At the PET-OMAD-S (machine-learned potential) level, Zr2TaNbN4 in P21/m (2 + 2 superlattice) shows a formation energy per atom of -1.64 eV/atom.
According to PW91, InAlO3 in R3c (remark: doubtful: it includes the strain energy of another functional's geometry) has a formation energy per atom of -2.26 eV/atom.
At the r2SCAN level, CaIn2 in Fd-3m, cubic shows a formation energy per atom of -0.46 eV/atom.
At the RPBE level, Cs2Sn2IBrCl4 in P4/mmm (1 + 1 superlattice) (remark: doubtful: it includes the strain energy of another functional's geometry) shows a formation energy per atom of -1.57 eV/atom.
At the SevenNet-0 (machine-learned potential) level, Co2NiPdGeSi3 in Pm, monoclinic (1 + 1 superlattice) shows a formation energy per atom of -0.50 eV/atom.
At the PBEsol level, HfTiPd2Cd2Zn2 in Pmm2, orthorhombic (2 + 2 superlattice) shows a formation energy per atom of -0.24 eV/atom.
According to PBEsol, Ba2Bi in I4/mmm, tetragonal has a formation energy per atom of -0.83 eV/atom.
According to r2SCAN, HfTiTa2Nb2C6 in P3m1, trigonal (2 + 2 superlattice) has a formation energy per atom of -0.87 eV/atom.
At the MACE-MPA-0 (machine-learned potential) level, WMoCo6 in P-6m2, hexagonal shows a formation energy per atom of -0.06 eV/atom.
At the PBE level, LaCeBr6 in P-6, hexagonal shows a formation energy per atom of -2.04 eV/atom.
According to r2SCAN, In3NPSb in P3m1, trigonal (remark: doubtful: it includes the strain energy of another functional's geometry) has a formation energy per atom of 0.03 eV/atom.
According to PBEsol+D3(BJ), InGaSb2 in P3m1, trigonal (4 + 4 superlattice) (remark: doubtful: it includes the strain energy of another functional's geometry) has a formation energy per atom of 0.00 eV/atom.